formula & method & remark & log10 of the pseudo-first-order rate constant in s⁻¹ at 100 Pa of co-reactant and 200 °C & log10 of the pseudo-first-order rate constant in s⁻¹ at 100 Pa of co-reactant and 300 °C & log10 of the pseudo-first-order rate constant in s⁻¹ at 100 Pa of co-reactant and 400 °C \\
\hline
the gas-phase reaction Bi(NMe2)3 + NH3 → Bi(NH2)(NMe2)2 + HNMe2 & transition-state theory on r2SCAN-D4//PBE0-D3(BJ) & not checked against measurements; the barrier from the reactants' complex may be much higher & -2.3 & -1.4 & -0.8 \\